First-principles data

Ti4V2Cu3 (space group No. 139) | DFT-PBE | formation energy from the elements -0.06 eV per atom
Y2NiAl4Si2 (space group I4/mmm) | DFT-r2SCAN | formation energy from the elements -0.65 eV per atom
Sc2Pd3Sn3 (space group P63/mcm) | DFT-r2SCAN | formation energy from the elements -0.68 eV per atom
SrNi3O6 (space group No. 12) | DFT-r2SCAN | formation energy from the elements -1.51 eV per atom
Rb2MnPdF6 (space group No. 123) | r²SCAN+U | formation energy from the elements -2.60 eV per atom
Pb4PrTe5 (space group No. 166) | DFT-r2SCAN | formation energy from the elements -0.71 eV per atom
MgWSi2 (space group No. 123) | DFT-r2SCAN | formation energy from the elements 0.09 eV per atom
ZnBe5N4 (space group No. 156) | DFT-r2SCAN | formation energy from the elements -0.96 eV per atom
Th3B2C3 (space group P2/m) | DFT-r2SCAN | formation energy from the elements -0.54 eV per atom
Cs8Cu7Cl16 (space group Immm) | DFT-r2SCAN | formation energy from the elements -1.49 eV per atom
AsS2BrF6 (space group P1) | r²SCAN+D4 | formation energy from the elements -1.59 eV per atom
CsPd2Se2 (space group No. 166) | HSEsol | formation energy from the elements -0.80 eV per atom
PbBrF (space group No. 12) | DFT-r2SCAN | formation energy from the elements -1.81 eV per atom
SeOBr2 (space group P-1) | DFT-r2SCAN | formation energy from the elements -0.36 eV per atom [expt.: SeOBr2 (phase not stated): formation enthalpy -140 kJ/mol (298.15 K)]
ScMoI2Cl4 (space group No. 51) | r²SCAN+U | formation energy from the elements -1.54 eV per atom
CeCrOsO6 (space group No. 149) | r²SCANh | formation energy from the elements -2.34 eV per atom